Formula  Functional  Remark  log₁₀ of the forward rate constant k_f (s⁻¹) at 200 °C  log₁₀ of the forward rate constant k_f (s⁻¹) at 300 °C  log₁₀ of the forward rate constant k_f (s⁻¹) at 400 °C  log10 k_b(300 °C) in s⁻¹, backward reaction
surface reaction Mo(NH₂)Cl₂(ads) → Mo(HCl)(NH)Cl(ads) on Mo/N-terminated β-Mo₂N(001)  harmonic transition-state theory on RPBE//rev-vdW-DF2  only an estimate, as no saddle converged  -7.9  -4.0  -1.3  7.0